DFT results

(201)-oriented InCo2Th2 surface (space group P4/mbm, tetragonal) | RPBE | adsorption energy of intact N2 (RPBE) -0.53 eV
Pt4KSi4 (space group I422, tetragonal) | r2SCAN meta-GGA | ρ 9.36 g/cm^3 | energy relative to competing phases 200 meV per atom | cohesive energy 5.25 eV/atom | electronic DOS g(EF) 0.32 per eV per atom; vs expt.: Pt4KSi4 (tetragonal, I4/mcm): density 9.34 g/cm³ (directly measured, not X-ray density)